Calculated properties

## AuRhTeO6 [P-31c]
HSE06 results
sizes of the largest moments within atomic spheres (Au): 0.84 μB
sizes of the largest moments within atomic spheres (O): 0.12 μB

## FrFe2Cl6 [C2, monoclinic]
r2SCAN+U+rVV10 results
electrons per atom (filled shells, Fe 3d): 6.0
band centre from the valence band top (filled shells, Fe 3d): -4.88 eV
electrons per atom (filled shells, Cl 3p): 5.6
band centre from the valence band top (filled shells, Cl 3p): -2.62 eV

## SrCuZn3 [Cmcm, orthorhombic]
r2SCAN results
elastic constant (C44): 27.3 GPa
elastic constant (C55): 35.6 GPa
elastic constant (C66): 25.6 GPa

## EuYAuTe3 [Cmcm]
r2SCAN+rVV10 results
magnetisation: 0.46 T